Q: What does r²SCAN+rVV10 give for the reaction O-H* + GeCl4 + MeNH2 → O-GeCl3* + MeNH2·HCl (first ligand exchange) on OH-terminated α-cristobalite SiO2(101) with 4.9 OH nm⁻² as single silanols (1.63 nm² surface cell)?
A: The ΔE_ZPE for the forward barrier from the adsorbed state is 0.02 eV, the ZPE(TS) − ZPE(separated reactants) is 0.12 eV, the zero-point correction to the co-adsorption energy of both molecules before reaction is 0.10 eV and the change in zero-point energy from isolated reactants to isolated products is -0.03 eV.